{"compound": "Cu2ZnPbS2Se2", "space_group": "Fmm2", "method": "PET-OMat-S (machine-learned potential)", "remark": "without LO-TO splitting", "highest-frequency Γ mode without LO–TO splitting [cm^-1]": 277}
{"compound": "LaSr2NaSe4", "space_group": "P2/m, #10", "system": "-1.5% biaxial strain in the (001) plane", "method": "PBEsol", "static dielectric constant ε0": 14}